Simulation summary

rVV10 gives a neutral S vacancy (site 1 of 3) in Mo2S3Se (Pm) (36-atom cell, from the pure elements) an energy of formation of 3.09 eV. PBE gives Ga(Ge) (site 2 of 3) in Ge₃Si₃N₈ (No. 6) (substitution level 1/6) (remark: doubtful: the moment doesn't fit the electron count, so bands are partly filled on this k-mesh) a total spin magnetic moment of the cell of 0.700 μB and a largest local spin magnetic moment μ_spin of 0.129 μB.